With r2SCAN+rVV10, we obtain for Ni2Se (Cmcm) an elastic tensor component C11 of 136 GPa, an elastic tensor component C12 of 25.9 GPa, an elastic tensor component C13 of 33.2 GPa, an elastic tensor component C22 of 53.8 GPa, an elastic tensor component C23 of 27.5 GPa and an elastic tensor component C33 of 142 GPa.
Calculations on chalcopyrite zinc germanium diphosphide (I-42d) with r²SCAN yield an occupation n_3d per Zn atom of 10, a centre of gravity of the occupied Zn 3d states with respect to the top of the valence band of -6.95 eV, an occupation n_4s per Ge atom of 1.3, a centre of gravity of the occupied Ge 4s states with respect to the top of the valence band of -10.03 eV, an occupation n_4p per Ge atom of 2.4 and an occupation n_3p per P atom of 4.0.
With r²SCAN, we obtain for Y2ScHfP4 (P2/m) an average Bader charge of Y of 1.80 e, an average Bader charge of Sc of 1.70 e, an average Bader charge of Hf of 1.93 e and an average Bader charge of P of -1.81 e.
With r2SCAN+rVV10, we obtain for Ag3(AsF6)F2 (C222) a ⟨V_Bader⟩(Ag) of 22.0 Å³, a ⟨V_Bader⟩(As) of 5.0 Å³ and a ⟨V_Bader⟩(F) of 14.4 Å³.
Calculations on Ba5Au2Sn (I4/mcm) with r²SCAN yield a N_5d(EF) of Ba in states/(eV·Ba atom) of 0.82, a N_5d(EF) of Au in states/(eV·Au atom) of 0.033, a N_5s(EF) of Sn in states/(eV·Sn atom) of 0.011 and a N_5p(EF) of Sn in states/(eV·Sn atom) of 0.66.
Calculations on ordered InSe0.5S0.5 (R3m) with r2SCAN+rVV10 yield an elastic tensor component C11 of 80.5 GPa, an elastic tensor component C12 of 32.4 GPa, an elastic tensor component C13 of 20.1 GPa, an elastic tensor component C33 of 45.0 GPa, an elastic tensor component C44 of 14.8 GPa and an elastic tensor component C14 of 0.3 GPa.
Calculations on C16H16N2O4Se (C2/c) with r2SCAN+rVV10 yield an electron density-of-states effective mass of 12 m₀, a conduction-band effective DOS at 300 K of 1e+21 cm⁻³, a gap to the next-higher conduction band of 0.00 eV, a mh of 7.0 m₀, a hole density-of-states effective mass of 9.2 m₀ and a 300 K effective density of valence-band states NV of 7e+20 cm⁻³.
Calculations on Y2Cu3GaAl4 (P-4m2) with r²SCAN yield an occupation n_4p per Ga atom of 2.5, a DOS-weighted average of E − EF over occupied Ga 4p states of -3.48 eV, an occupation n_3p per Al atom of 2.4 and a DOS-weighted average of E − EF over occupied Al 3p states of -2.97 eV.
Calculations on HfMnRh6 (P4/mmm) with r²SCAN yield a ΔHf of -0.48 eV per atom.
With r²SCAN, we obtain for NaCdVO4 (Cmcm) a ΔE(VB1–VB2) of 0.05 eV.
Calculations on Rh2NiGe (Fmmm) with r²SCAN yield an intensity reflection coefficient at 450 nm of 59 %, an intensity reflection coefficient at 550 nm of 59 %, an intensity reflection coefficient at 633 nm of 61 % and an intensity reflection coefficient at 650 nm of 61 %.
With r²SCAN, we obtain for Y2Mn3RuSi4 (P-4m2) a net magnetization of 0.31 μB per atom.
With r²SCAN, we obtain for CoPd3Al6 (P3m1) an average Bader charge of Co of -2.64 e, an average Bader charge of Pd of -2.61 e and an average Bader charge of Al of 1.74 e.
With r²SCAN, we obtain for TlAg6F12 (R-3) an electron effective mass of 7.20 m₀.
Calculations on HgP2 (R3m) with GW (G0W0 from r2SCAN) yield a calculated VBM–CBM gap of 1.10 eV.
Calculations on AlNpF6 (Fm-3m) with r2SCAN+U yield a ⟨V_Bader⟩(Al) of 3.0 Å³, a ⟨V_Bader⟩(Np) of 20.4 Å³ and a ⟨V_Bader⟩(F) of 16.5 Å³.